Simulation summary

Q: What does r2SCAN give for Ag9ZnIn2 (P4/mmm)?
A: The elastic shear modulus is 23.7 GPa, the Young's modulus is 65.7 GPa, the Poisson's ratio σ is 0.39, the density is 9.88 g cm⁻³, the bulk modulus under hydrostatic loading is 95.6 GPa and the universal anisotropy index A^U is 3.2.